Calculated properties

Compound	System	Theory	Remark	Segregation energy from the fifth atomic layer to the top atomic layer (negative if favourable) [eV]	Segregation energy from the fifth atomic layer to the third atomic layer (negative if favourable) [eV]
hydrogen-terminated 4H-SiC(0001) surface	neutral Ge atom on Si's site, 0.98 nm² simulation cell	RPBE//r²SCAN+rVV10	r2SCAN+rVV10 missed its lab check	-0.20	0.01